DFT results

PBEsol predicts that the (11-20) surface of IrNiSi4 in R-3m, No. 166 (slab thickness = 5.9 Å) has a density of states within about 0.2 eV of the Fermi level of 0.506 states/eV per atom. SCAN+rVV10 gives the (11-20) surface of 4H-Ag in P63/mmc, No. 194 (slab thickness = 7.2 Å) (remark: doubtful) a density of states within about 0.2 eV of the Fermi level of 0.195 states/eV per atom. LDA gives a (110)-oriented film of IrCoCuAl (~8 Å thick, outermost Al replaced by Ga) a density of states within about 0.2 eV of the Fermi level of 1.151 states/eV per atom, a spin polarisation near the Fermi level of -59.91 % and a largest spin moment on one atom of 1.370 μB. r2SCAN predicts that Hf6CuTe2 in P-62m has a density of states within about 0.2 eV of the Fermi level of 0.417 states/eV per atom. BLYP predicts that Rb2CoF4 in I4/mmm has a density of states within about 0.2 eV of the Fermi level of 0.797 states/eV per atom, a spin polarisation near the Fermi level of -100 % and a largest spin moment on one atom of 2.640 μB. r2SCAN predicts that the (100) surface of SrCu3Ge2 in C2/m, No. 12 (slab thickness = 21.3 Å) has a density of states within about 0.2 eV of the Fermi level of 0.443 states/eV per atom. HSE06 predicts that the (10-10) surface of CoPt in P-3m1, No. 164 (slab thickness = 6.9 Å) (remark: doubtful: the cells may differ in a second way, such as a distortion that only some of them made, so their differences needn't come from the stated change) has a density of states within about 0.2 eV of the Fermi level of 0.392 states/eV per atom, a spin polarisation near the Fermi level of -38.20 % and a largest spin moment on one atom of 2.258 μB. HSE06 gives the (001) surface of MgFe4Sn6 in I-42m (9.5 Å film) a density of states within about 0.2 eV of the Fermi level of 0.238 states/eV per atom and a largest spin moment on one atom of 3.037 μB. r2SCAN+SOC predicts that the (100) surface of Zr8Au in I4/mmm (9.6 Å film) has a density of states within about 0.2 eV of the Fermi level of 1.216 states/eV per atom. vdW-DF-cx gives the (100) surface of Ta6CrRu in I4/mmm, No. 139 (slab thickness = 6.7 Å) a density of states within about 0.2 eV of the Fermi level of 1.229 states/eV per atom. PBEsol predicts that a (001)-oriented film of Mg2Pd2Ga3 (film thickness ~12 Å, plane indexed on the ordered lattice, In replacing the outermost Ga atoms) has a density of states within about 0.2 eV of the Fermi level of 0.471 states/eV per atom. HSE06 gives a (11-20) film of CuO2Br (about 9 Å thick (on the ordered crystal's own axes), with Ag for the outermost Cu) a density of states within about 0.2 eV of the Fermi level of 0.384 states/eV per atom.